DFT results

compound; system; method; remark; ⁶⁷Zn NMR quadrupolar coupling parameter C_Q [MHz]
amorphous InGaZnO4 generated with a cooling rate of 3 K/ps; "Zn atom (bonded to 4 O; 3.11 Å from the defect) at an O vacancy holding two H (charge +2; as one H on metal and a hydroxyl; the missing O was bonded to 2 In, 1 Ga and 1 Zn; nearest metals Ga at 1.9 Å, Zn at 2.1 Å, In at 2.3 Å, In at 2.5 Å and Zn at 3.3 Å)"; HSE06 on r2SCAN geometries; "such values missed their lab check; a learned potential made the glass"; 21.4